First-principles data

Q: What does one-shot HSE06 on r2SCAN+rVV10 orbitals and geometries give for a substrate-free cubic CeO2 film (Fm-3m fluorite phase, (111) orientation, 5 cation layers) (1 O replaced by 2 F apiece on each surface per 51 Å² cell) (remark: not checked against measurements)?
A: The surface formation energy (mean of both faces, relative to the crystal and free HF and H2O at 0 K) is 0.27 J/m², the energy relative to the bulk cubic (fluorite, Fm-3m) phase and free HF and H2O at 0 K is 86.2 meV per cation, the ΔE per O → 2 F exchange vs. the bare slab (HF in, H2O out, negative if favorable) is -1.695 eV and the ionisation energy change ΔIE from the bare film (bulk band-edge reference, two-face average) is 1.16 eV.